DFT results

When rhombohedral LiB26N26 [No. 148] is calculated with r²SCAN+D4, the ΔH_f is -1.34 eV/atom.
We ran HSE on tetragonal MgBeSn2P4 [No. 82] and found that its ΔH_f is -0.31 eV/atom.
When rhombohedral LuHfN2 [No. 166] is calculated with GGA-PBEsol, the ΔH_f is -1.96 eV/atom.
We ran r²SCAN on triclinic Al3O4(OH) [No. 1] and found that its ΔH_f is -2.93 eV/atom.
We ran r²SCAN+rVV10 on NiPt2S6 [P-31m] and found that its ΔH_f is -0.39 eV/atom.
We ran r²SCAN on tetragonal CaSc2O [No. 129] and found that its ΔH_f is -1.52 eV/atom.
When cubic Ca3Cr2Si3O12 [No. 230] is calculated with r²SCAN+U, the ΔH_f is -3.15 eV/atom. In experiments on it, the formation enthalpy is -6034.6 kJ/mol (uvarovite, 298 K).
When Ni4In3SnO12 [R3] is calculated with r²SCAN, the ΔH_f is -1.44 eV/atom.
When Hf3N4 [Imma] is calculated with GGA-PBEsol, the ΔH_f is -1.70 eV/atom.
When tetragonal Sc2Hf8Sn2N9 [No. 123] is calculated with r²SCAN, the ΔH_f is -1.69 eV/atom.
We ran r²SCAN+U on rhombohedral BaLa2O4 [No. 166] and found that its ΔH_f is -3.50 eV/atom.
When rhombohedral Pb3Ta2S4 [No. 166] is calculated with r²SCAN+rVV10, the ΔH_f is -0.89 eV/atom.
We ran r²SCAN on NiIrGe2 [Pmn21] and found that its ΔH_f is -0.34 eV/atom.
When 1T-PtS2 [P-3m1] is calculated with optB86b-vdW, the ΔH_f is -0.41 eV/atom. In the lab, it shows a formation enthalpy of -108.8 kJ/mol.
When AgAl3P2Te2 [P-4m2] is calculated with r²SCAN+rVV10, the ΔH_f is -0.51 eV/atom.
We ran r²SCAN on monoclinic HfNb5C6 [No. 12] and found that its ΔH_f is -0.72 eV/atom.